First-principles data

Q: What does optB88-vdW//r2SCAN+rVV10 give for the reaction CCTBA → Co2(CO)6* + C6H10* (CCTBA = dicobalt hexacarbonyl tert-butylacetylene) at a full inhibitor layer of butanethiol (bound by BuSH → C4H9S* + ½ H2; 5.6 per nm²), less one molecule per cell, on clean TiN(100) surface (1.78 nm² supercell) (remark: not checked against measurements; a surface atom is drawn up, over an unknown barrier; from a constrained structure, not a true saddle; its electronic state is in doubt; the inhibitors move aside, over an unknown barrier; the reference layer relaxed to a lower form)?
A: The ΔE‡ (from the adsorbed state) is 6.70 eV.

Q: What does r2SCAN+rVV10 give for the reaction MoOCl4 → MoCl4* + O* on Si(100)(2×1) saturated with one NH2/H pair per dimer (all NH2 on one side of the row) (1.18 nm² supercell) (remark: this method missed its lab check on barriers; an electron probably moves on adsorption)?
A: The ΔE‡ (from the adsorbed state) is 0.94 eV.

Task: estimate the transition-state theory on HSE06-D3(BJ)//r2SCAN+rVV10 result for the reaction Ru(tmm)(CO)3 → Ru(tmm)(CO)2* + CO (Ru(tmm)(CO)3 = tricarbonyl(trimethylenemethane)ruthenium) at a full inhibitor layer of aniline (bound by aniline → C6H6N* + H*; 2.7 per nm²), less one molecule per cell, on unpassivated a-Al2O3 slab without adsorbates (1.11 nm² supercell, gas pressure 10 Pa) (remark: not checked against measurements; an unconfirmed saddle; one patch of a glass that a learned potential made; with estimated vibrations).
Answer: log10 of the net turnover frequency in s⁻¹ at 150 °C, neglecting competing reactions -12.2, log10 of the net turnover frequency in s⁻¹ at 250 °C, neglecting competing reactions -9.8 and log10 of the net turnover frequency in s⁻¹ at 350 °C, neglecting competing reactions -8.1

Q: What does transition-state theory on HSE06-D3(BJ)//r2SCAN+rVV10 give for the reaction O-H* + HfCpCl3 → O-Hf(C5H5)Cl2* + HCl (HfCpCl3 = trichloro(cyclopentadienyl)hafnium) at a full inhibitor layer of butanethiol (bound by BuSH + OH* → C4H9S* + H2O; 3.3 per nm²) on amorphous HfO2 surface with an OH density of 6.7 nm⁻² (1.19 nm² supercell, gas pressure 10 Pa) (remark: not checked against measurements; from a constrained structure, not a true saddle; one patch of a glass that a learned potential made; with estimated vibrations)?
A: The Arrhenius activation energy of the reaction from the adsorbed state at 250 °C is 1.14 eV, the lg(k/s⁻¹) for the reaction starting from the adsorbed state, 250 °C is 1.2 and the decadic logarithm of the reaction probability per incident molecule at 250 °C is -3.1.